First-principles data

1. normal-density amorphous SiO2 generated by bond switching, one H2O molecule, passing through a ring of 7 Si and 7 O at one periodic cell's bottleneck, centred 2.33 Å from the nearest atom of the undisturbed structure, closest contact 1.80 Å between H of the gas and O of the glass: r2SCAN+rVV10 (remark: the glass is a bond-switching model) length of the hop over the barrier 2.9 Å, largest net move of an atom of the glass in the hop over the barrier 0.5 Å, barrier of that single hop from its shallower side (at coarser settings) 0.06 eV, barrier of that single hop from its deeper side (at coarser settings) 0.37 eV
2. porous organosilicate glass (SiCOH) with a CH3:Si ratio of 2:3 (Si27C18O45H54 model), one Ar atom, at the bottleneck of one simulation cell, centered 2.94 Å from the nearest atom of the unperturbed glass, shortest guest–host contact Ar···H 2.98 Å: r2SCAN+rVV10 (remark: the glass is a bond-switching model) length of the hop over the barrier 3.6 Å, largest net move of an atom of the glass in the hop over the barrier 0.1 Å, barrier of that single hop from its shallower side (at coarser settings) 0.01 eV, barrier of that single hop from its deeper side (at coarser settings) 0.07 eV